First-principles data

## H-terminated Si(100)-(2×1) (one H per dimer atom), band of the Si-H stretch of SiH bonded to three Si (4 modes per cell) at the reacting site before the step Si-H* + RuCp2 → Si-Ru(C5H5)* + CpH, 1.2 nm² cell
r²SCAN+rVV10 results
remark: not checked against measurements; this method's intensities are noisy on Si and Ge, and weak ones by twofold or more
infrared intensity per cell for polarization perpendicular to the surface: 72 km/mol

## amorphous SiO2 with an OH coverage of 4.1 nm⁻², etch step (*O)2Si(OH)2 + H2O(g) → (*O)Si(OH)3 + *OH (H2O breaking the Si-O back bond, with a neighbouring group of the surface as the proton's relay), at a site where one Si atom starts bonded to O at 1.60, O at 1.63, O at 1.64, O at 1.64 Å, 1.45 nm² cell
ωB97M-V//r²SCAN+rVV10 with a CCSD(T) cluster correction results
remark: not checked against measurements; one patch of a glass that a learned potential made; one site of one small amorphous model; the surface is metastable, as it has a lower form
reactant adsorption energy before reaction (negative means binding): -0.62 eV
ΔE_rxn (separated reactants → product): -0.14 eV

## wurtzite Al0.75Sc0.25N with Mg on 4.17% of the cation sites and Si on 4.17% of the cation sites, stress-free, one quasi-random Al32Sc12Si2Mg2N48 cell
HSE06 results
remark: not checked against measurements
a lattice parameter: 3.225 Å
c: 4.995 Å

## one added water molecule (whole or as two hydroxyls) in amorphous Ga-Zn oxide (Ga:Zn = 1:5), mean over sites beside voids
r²SCAN results
remark: a learned potential made the glass; not checked against measurements, and a related check on crystals missed
dissociation energy ΔE_diss (intact molecule → two hydroxyls): -0.68 eV

## isolated slab of 6 cation layers cleaved from bulk rutile GeO2 (P42/mnm) along the (101) plane, 2×1 cell, with 5 H2O taken up on each face per 46 Å² cell
LDA on r²SCAN+rVV10 geometries results
remark: not checked against measurements
0 K formation energy E_f relative to bulk rutile (P42/mnm) and H2O(g): -316.4 meV per cation

## antiferrodistortive SrTiO3, Cu_Ti, charge -1, spin 1, about C1 symmetry, nucleus: O with 1 Ti at 1.88 Å, 1 Cu at 1.99 Å and 3 Sr at 2.65 to 2.73 Å, 1.99 Å from the atom with the most spin, mean of 3 alike
r²SCAN on HSE06 geometries results
remark: some of the distortion may be the host's own
¹⁷O quadrupole coupling constant: -3.46 MHz
atomic spin population (Voronoi partitioning): 0.121 electrons

## the gas-phase dissociative electron attachment e⁻ + C2F → CF + C⁻, parent molecule: fluoroethynyl radical
PBE0-D3(BJ)//ωB97X-D3(BJ) results
remark: not checked against measurements
thermodynamic threshold (T = 0 K): 4.04 eV

## bare Cu(111), ordered monolayer of the phosphonic acid C12H27O3P (R-PO(OH)2 → RPO3H* + ½ H2, R = dodecyl)
rev-vdW-DF2 results
remark: this kind of calculation missed its lab check
grafting density giving the lowest per-molecule energy (of 3.64, 4.55 and 5.21): 4.55 molecules/nm²

## isolated neutral Ba–Hg diatomic system, lowest electronic state found, relative to the separate atoms
scalar-relativistic ωB97M-V results
remark: not checked against measurements
potential energy of interaction with the atoms 2.6 Å apart: 1.694 eV
potential energy of interaction with the atoms 2.8 Å apart: 1.051 eV
potential energy of interaction with the atoms 3 Å apart: 0.543 eV
potential energy of interaction with the atoms 3.25 Å apart: 0.198 eV
potential energy of interaction with the atoms 3.5 Å apart: 0.032 eV

## GeSi3 (space group P-4m2), Sr on Ge's site, an ordered alloy
HSE06 results
remark: a charge may not be stable; this method missed its lab check
lowest charge state that is stable: -2 e

## gaseous ZnH(NMe2), name: (dimethylamido)hydridozinc
r²SCAN-D4//ωB97X-D3(BJ) results
remark: not checked against measurements; the ion is at best metastable
EA_adiab: -0.09 eV
E(neutral) − E(anion) at the anion's equilibrium geometry: 0.84 eV

## bare Mo(110) surface, reaction Ru(EtCp)(dmpd) → C14H19Ru* + H* (by C-H scission; Ru(EtCp)(dmpd) = (2,4-dimethylpentadienyl)(ethylcyclopentadienyl)ruthenium), 1.12 nm² cell
r²SCAN+rVV10 results
remark: not checked against measurements
reaction energy before product desorption, relative to the separated reactants: -4.44 eV

## bare α-Al2O3(0001), O atom (bonded to H and C, and to Al of the surface) of intact adsorbed iPrOH, coverage 0.73 per nm²
PBEsol ΔSCF on r²SCAN+rVV10 geometries results
O 1s XPS binding energy referred to the vacuum level of the surface before adsorption and calibrated to a single measured peak: 539.78 eV
E_B(O 1s) − E_B(substrate O 1s): 4.32 eV

## isolated neutral Ag–Hg diatomic system, lowest electronic state found, relative to the separate atoms
scalar-relativistic r²SCAN results
remark: not checked against measurements
potential energy of interaction with the atoms 1.5 Å apart: 37.84 eV
potential energy of interaction with the atoms 1.6 Å apart: 24.40 eV
potential energy of interaction with the atoms 1.8 Å apart: 9.741 eV
potential energy of interaction with the atoms 2 Å apart: 3.481 eV
potential energy of interaction with the atoms 2.2 Å apart: 0.908 eV
potential energy of interaction with the atoms 2.4 Å apart: -0.069 eV

## transition structure for the gas-phase addition of MoCl5 to the NHSiH2NHSiH2 ring to form Mo(NHSiH2NHSiH2Cl)Cl4, doublet path; second reactant: a molecular model of a silazane ring of two Si; surface modeled: silicon nitride
ωB97X-D3(BJ) results
bond-breaking Mo···Cl distance: 2.52 Å
Mayer bond order for the Mo-Cl bond being cleaved: 0.64
bond-breaking Si···N distance: 2.01 Å
Mayer bond order for the Si-N bond being cleaved: 0.60
r_Mo–N (forming bond): 2.07 Å
Mayer bond order of the forming Mo-N bond: 0.69

## amorphous Ga-Zn oxide (Ga:Zn = 5:1), metal atom (of those within 4 Å) whose 1s level changes most at an O vacancy (charge +2)
LAK on r²SCAN geometries results
remark: such values missed their lab check; a learned potential made the glass; some sites include a lasting rearrangement of the glass
average magnitude of C_Q(⁷¹Ga) over 7 such Ga sites: 32.2 MHz
lowest gallium-71 quadrupolar coupling magnitude C_Q across 7 sites where the atom is gallium: 20.9 MHz
largest magnitude of the ⁷¹Ga quadrupole coupling constant C_Q over 7 sites where the metal is Ga: 59.4 MHz
1σ spread in the absolute ⁷¹Ga quadrupole coupling constant C_Q across 7 sites where the atom is Ga: 13.8 MHz